Simulation summary

gaseous TaCl3(OtBu), name: (tert-butoxo)trichlorotantalum by ωB97X-D3(BJ) → ZPE 3.541 eV